Computed values

SG4 predicts that the (110) surface of ScRhCuAl (F-43m) (10.9 Å film) has an electronic DOS in a window of about ±0.2 eV centered on the Fermi energy of 0.611 states/eV per atom.
SG4 predicts that the (11-20) surface of ZrTiAs2 (P-3m1) (7.4 Å film) has an electronic DOS in a window of about ±0.2 eV centered on the Fermi energy of 0.743 states/eV per atom.
r2SCAN predicts that a (100)-oriented surface of ZrInTe (I4/mmm) (6.0 Å film) (remark: doubtful) has an electronic DOS in a window of about ±0.2 eV centered on the Fermi energy of 0.731 states/eV per atom.
r2SCAN gives a (11-20)-oriented surface of Mn2FeCo (R3m) (7.3 Å film) an electronic DOS in a window of about ±0.2 eV centered on the Fermi energy of 0.591 states/eV per atom, a spin polarization ratio near the Fermi energy of -43.50 % and a maximum spin magnetic moment on a single atom of 4.185 Bohr magnetons.
PBEsol predicts that a (100) film of Ta2NbAl2 (about 14 Å thick (on the ordered crystal's own axes)) has an electronic DOS in a window of about ±0.2 eV centered on the Fermi energy of 0.632 states/eV per atom.
r2SCAN predicts that the (100) surface of BaMn2PAs (I4mm) (3.8 Å film) has an electronic DOS in a window of about ±0.2 eV centered on the Fermi energy of 0.655 states/eV per atom, a spin polarization ratio near the Fermi energy of -31.79 % and a maximum spin magnetic moment on a single atom of 3.481 Bohr magnetons.
r2SCAN predicts that a (110)-oriented surface of RuIrCuAl (P4mm) (10.1 Å film) has an electronic DOS in a window of about ±0.2 eV centered on the Fermi energy of 0.750 states/eV per atom.
r²SCAN+D3(BJ)-ATM predicts that Sc2Ru3In (Cmmm) has an electronic DOS in a window of about ±0.2 eV centered on the Fermi energy of 0.870 states/eV per atom.
MS-B86bl predicts that Au3Ag2In2 (P-1) (remark: doubtful) has an electronic DOS in a window of about ±0.2 eV centered on the Fermi energy of 0.315 states/eV per atom.
HSE06 predicts that a (10-10) film of Cu2Al (about 11 Å thick ({211} on the underlying cubic axes)) has an electronic DOS in a window of about ±0.2 eV centered on the Fermi energy of 0.269 states/eV per atom.
PBEsol predicts that the (110) surface of Au3In3Sn2 (Pmm2) (7.1 Å film) has an electronic DOS in a window of about ±0.2 eV centered on the Fermi energy of 0.491 states/eV per atom.
TM predicts that the (10-10) surface of HfZr2C3 (P-3m1) (14.2 Å film) has an electronic DOS in a window of about ±0.2 eV centered on the Fermi energy of 0.372 states/eV per atom.
PBEsol predicts that the (100) surface of HfMoN2 (Pnma) (13.6 Å film) has an electronic DOS in a window of about ±0.2 eV centered on the Fermi energy of 0.360 states/eV per atom.
PBEsol predicts that a (110)-oriented surface of Ti3Te4 (C2/m) (7.1 Å film) has an electronic DOS in a window of about ±0.2 eV centered on the Fermi energy of 0.960 states/eV per atom.
LDA gives a (110)-oriented surface of Heusler ZrCo2Al (8.5 Å film) an electronic DOS in a window of about ±0.2 eV centered on the Fermi energy of 0.768 states/eV per atom and a maximum spin magnetic moment on a single atom of 0.000 Bohr magnetons.
HSE06 predicts that a (11-20)-oriented surface of SrAu6Si (R-3m) (10.1 Å film) has an electronic DOS in a window of about ±0.2 eV centered on the Fermi energy of 0.218 states/eV per atom.
r²SCAN+D3(BJ) gives a (11-20)-oriented surface of Y2PtTe (R-3m) (8.2 Å film) an electronic DOS in a window of about ±0.2 eV centered on the Fermi energy of 0.483 states/eV per atom.
r2SCAN gives a (100) film of BaCoSi2 (about 10 Å thick (on the ordered crystal's own axes), with Ca for the outermost Ba) an electronic DOS in a window of about ±0.2 eV centered on the Fermi energy of 0.668 states/eV per atom.
HSE06 predicts that a (101)-oriented surface of Ba5Sr4Mg (P4/mmm) (12.9 Å film) has an electronic DOS in a window of about ±0.2 eV centered on the Fermi energy of 1.185 states/eV per atom.
HSE06 predicts that ZrTiSi (I4/mmm) has an electronic DOS in a window of about ±0.2 eV centered on the Fermi energy of 0.735 states/eV per atom.
HSE06 gives a (10-10)-oriented surface of Sc6FeSe2 (P-62m) (12.7 Å film) an electronic DOS in a window of about ±0.2 eV centered on the Fermi energy of 0.501 states/eV per atom.
r2SCAN predicts that the (10-10) surface of NiAs-type CoS (P63/mmc) (8.6 Å film) has an electronic DOS in a window of about ±0.2 eV centered on the Fermi energy of 0.822 states/eV per atom.
r2SCAN gives VCr8 (I4/mmm) an electronic DOS in a window of about ±0.2 eV centered on the Fermi energy of 0.531 states/eV per atom.
HSE06 gives a (11-20)-oriented surface of SrCuGe (P-6m2) (10.4 Å film) an electronic DOS in a window of about ±0.2 eV centered on the Fermi energy of 0.525 states/eV per atom.